According to r²SCAN, Cu$_3$Sn$_2$Bi (P6$_3$/mmc) has an a of 4.224 angstrom and a unit-cell edge length c of 15.19 angstrom.
According to PBEsol, RuCo2Cu (P4/mmm) has an a of 3.632 angstrom and a unit-cell edge length c of 3.516 angstrom.